Compound; Space group; Method; Remark; Result
RuTiO4; I41/a; r2SCAN; -; "maximum on-site magnetic moment 0.99 μ_B; magnetic polarization J 0.00 T; energy of the lowest non-ferromagnetic order relative to the ferromagnetic state -144.7 meV per magnetic atom"
MnPo2; P-3m1; r²SCAN+rVV10; -; "maximum on-site magnetic moment 3.86 μ_B; magnetic polarization J 0.43 T; unsigned degree of spin polarisation at E_F 57 %; energy of the lowest non-ferromagnetic order relative to the ferromagnetic state 98 meV per magnetic atom"
MnCrAsF; P21/m; r²SCAN+rVV10; -; "maximum on-site magnetic moment 4.23 μ_B; magnetic polarization J 0.49 T; unsigned degree of spin polarisation at E_F 23 %; energy of the lowest non-ferromagnetic order relative to the ferromagnetic state -102 meV per magnetic atom"
Sn2C; Pmma; r2SCAN; the magnetic order is undecided; "maximum on-site magnetic moment 0.11 μ_B; magnetic polarization J 0.01 T; unsigned degree of spin polarisation at E_F 15 %"
La3B2; C2/m; r2SCAN; the magnetic order is undecided; "maximum on-site magnetic moment 0.18 μ_B; magnetic polarization J 0.00 T; unsigned degree of spin polarisation at E_F 0.00 %; energy of the lowest non-ferromagnetic order relative to the ferromagnetic state -4 meV per magnetic atom"
SnHfCoO6; P-31c; r²SCAN+U+rVV10; -; "maximum on-site magnetic moment 0.94 μ_B; magnetic polarization J 0.00 T; energy of the lowest non-ferromagnetic order relative to the ferromagnetic state -1 meV per magnetic atom"
AlV7Ti4; P-3m1; r2SCAN; -; "maximum on-site magnetic moment 2.16 μ_B; magnetic polarization J 0.02 T; unsigned degree of spin polarisation at E_F 7 %"
KTiC2N4; P-3m1; r2SCAN; the magnetic order is undecided; "maximum on-site magnetic moment 0.74 μ_B; magnetic polarization J 0.11 T; energy of the lowest non-ferromagnetic order relative to the ferromagnetic state 0.0 meV per magnetic atom"
LuVN2; R-3m; r2SCAN; -; "maximum on-site magnetic moment 1.30 μ_B; magnetic polarization J 0.00 T; unsigned degree of spin polarisation at E_F 0.00 %; energy of the lowest non-ferromagnetic order relative to the ferromagnetic state -92 meV per magnetic atom"
Sn2CrHf; Cmmm; r2SCAN; -; "maximum on-site magnetic moment 3.02 μ_B; magnetic polarization J 0.00 T; unsigned degree of spin polarisation at E_F 0.00 %; energy of the lowest non-ferromagnetic order relative to the ferromagnetic state -186 meV per magnetic atom"
CaFe2(CO3)4; P-1; r²SCAN+U; -; "maximum on-site magnetic moment 4.03 μ_B; magnetic polarization J 0.00 T; energy of the lowest non-ferromagnetic order relative to the ferromagnetic state -11.2 meV per magnetic atom"
RuScAg2O5; P1; r2SCAN; the magnetic order is undecided; "maximum on-site magnetic moment 1.31 μ_B; magnetic polarization J 0.00 T; unsigned degree of spin polarisation at E_F 34 %"
La2Fe4Ge3Si; Amm2; r2SCAN; -; "maximum on-site magnetic moment 2.81 μ_B; magnetic polarization J 0.70 T; unsigned degree of spin polarisation at E_F 40 %; energy of the lowest non-ferromagnetic order relative to the ferromagnetic state 7 meV per magnetic atom"
IrLi4O4; I4/m; r²SCANh; -; "maximum on-site magnetic moment 1.30 μ_B; magnetic polarization J 0.00 T; energy of the lowest non-ferromagnetic order relative to the ferromagnetic state -6 meV per magnetic atom"
VTb3; P4/mmm; r2SCAN; 4f moments left out; "maximum on-site magnetic moment 3.18 μ_B; magnetic polarization J 0.00 T; unsigned degree of spin polarisation at E_F 0.00 %; energy of the lowest non-ferromagnetic order relative to the ferromagnetic state -49 meV per magnetic atom"
MnCo3Se4; Pmn21; r²SCAN+rVV10; -; "maximum on-site magnetic moment 4.17 μ_B; magnetic polarization J 0.13 T; energy of the lowest non-ferromagnetic order relative to the ferromagnetic state -187 meV per magnetic atom"
Sc7Si3; I4/mcm; r2SCAN; -; "maximum on-site magnetic moment 0.32 μ_B; magnetic polarization J 0.00 T; unsigned degree of spin polarisation at E_F 0.00 %; energy of the lowest non-ferromagnetic order relative to the ferromagnetic state -11 meV per magnetic atom"
FeNi4SiTe2; R3m; r2SCAN; -; "maximum on-site magnetic moment 3.20 μ_B; magnetic polarization J 0.00 T; unsigned degree of spin polarisation at E_F 0.00 %; energy of the lowest non-ferromagnetic order relative to the ferromagnetic state -109 meV per magnetic atom"
NiCrSi2; R3; r2SCAN; -; "maximum on-site magnetic moment 1.62 μ_B; magnetic polarization J 0.00 T; unsigned degree of spin polarisation at E_F 0.00 %; energy of the lowest non-ferromagnetic order relative to the ferromagnetic state -14 meV per magnetic atom"
Cr3CsH10; C2/m; r2SCAN; -; "maximum on-site magnetic moment 2.08 μ_B; magnetic polarization J 0.00 T; energy of the lowest non-ferromagnetic order relative to the ferromagnetic state -119 meV per magnetic atom"
CrAuAl2; R3m; r2SCAN; -; "maximum on-site magnetic moment 2.94 μ_B; magnetic polarization J 0.01 T; unsigned degree of spin polarisation at E_F 9 %"
Fe2BaTeO6; Cmc21; r2SCAN; -; "maximum on-site magnetic moment 3.62 μ_B; magnetic polarization J 0.00 T; energy of the lowest non-ferromagnetic order relative to the ferromagnetic state -257 meV per magnetic atom"
TaVWCrAgAl; P4mm; r2SCAN; -; "maximum on-site magnetic moment 2.92 μ_B; magnetic polarization J 0.03 T; unsigned degree of spin polarisation at E_F 8 %"
Zn3MoO5; P63/mmc; r2SCAN; -; "maximum on-site magnetic moment 0.96 μ_B; magnetic polarization J 0.00 T; unsigned degree of spin polarisation at E_F 0.00 %; energy of the lowest non-ferromagnetic order relative to the ferromagnetic state -15 meV per magnetic atom"
HfMnF8; P42/mmc; r2SCAN; the magnetic order is undecided; "maximum on-site magnetic moment 2.30 μ_B; magnetic polarization J 0.00 T; energy of the lowest non-ferromagnetic order relative to the ferromagnetic state 0.0 meV per magnetic atom"
V2GeN; P63/mmc; r2SCAN; -; "maximum on-site magnetic moment 1.00 μ_B; magnetic polarization J 0.00 T; unsigned degree of spin polarisation at E_F 0.00 %; energy of the lowest non-ferromagnetic order relative to the ferromagnetic state -45 meV per magnetic atom"
Sn2InCo; Immm; r2SCAN; -; "maximum on-site magnetic moment 0.72 μ_B; magnetic polarization J 0.00 T; unsigned degree of spin polarisation at E_F 0.00 %; energy of the lowest non-ferromagnetic order relative to the ferromagnetic state -5 meV per magnetic atom"
Co3MnV4; Im-3m; r2SCAN; -; "maximum on-site magnetic moment 1.47 μ_B; magnetic polarization J 0.71 T; unsigned degree of spin polarisation at E_F 59 %"
SnMn2SiO6; I-42d; r²SCAN+U+rVV10; -; "maximum on-site magnetic moment 4.29 μ_B; magnetic polarization J 0.00 T; energy of the lowest non-ferromagnetic order relative to the ferromagnetic state -21 meV per magnetic atom"
Y7Ge; P21/c; r2SCAN; the magnetic order is undecided; "maximum on-site magnetic moment 0.41 μ_B; magnetic polarization J 0.18 T; unsigned degree of spin polarisation at E_F 0.00 %; energy of the lowest non-ferromagnetic order relative to the ferromagnetic state 3 meV per magnetic atom"
Mn7Se8; C2/m; PBEsol; -; "maximum on-site magnetic moment 3.50 μ_B; magnetic polarization J 0.17 T; unsigned degree of spin polarisation at E_F 24 %; energy of the lowest non-ferromagnetic order relative to the ferromagnetic state -133 meV per magnetic atom"
orthorhombic CuSrO2; -; r2SCAN; -; "maximum on-site magnetic moment 0.50 μ_B; magnetic polarization J 0.00 T; energy of the lowest non-ferromagnetic order relative to the ferromagnetic state -87 meV per magnetic atom"